Calculated properties

Compound	Space group	Case	Theory	Remark	Result
C15H14AuCl2NS2	C2/c, monoclinic	197Au Mössbauer resonance	r2SCAN+rVV10	-	Au Mössbauer ΔE_Q 0.97 mm/s; principal component of the electric field gradient at the gold site 8.98 ×10²¹ V/m²; electric field gradient asymmetry η at the gold nucleus 0.30
Hf3CuAu2Zn3	P-62m, hexagonal	-	r2SCAN meta-GGA	-	principal component of the electric field gradient at the hafnium site 10.2 ×10²¹ V/m²; electric field gradient asymmetry η at the hafnium nucleus 0.33; abs(C_Q) for Hf 835 MHz; highest Hf NQR frequency 177 MHz
ScNi2(111)/AuSn(0001)	-	-	r2SCAN+rVV10	the work of separation and contact potential missed their lab checks	junction contact potential -0.31 eV
Ba6AuP2I3	C2/m, monoclinic	-	r2SCAN+rVV10	-	DOS(E_F) 0.095 per eV per atom